LAK on r2SCAN geometries gives a Ga atom (bonded to 4 O; 3.87 Å from the defect) at an O vacancy holding two H (charge 0; as two H on metals; the missing O was bonded to 2 In and 2 Zn; nearest metals In at 1.9 Å, In at 2.2 Å, Zn at 2.3 Å, Zn at 2.3 Å and Ga at 3.4 Å) in reduced-density amorphous InGaZnO4 (ρ = 5.24 g cm⁻³) (remark: such values missed their lab check; a learned potential made the glass) a ⁷¹Ga NMR quadrupolar coupling parameter C_Q of 18.5 MHz.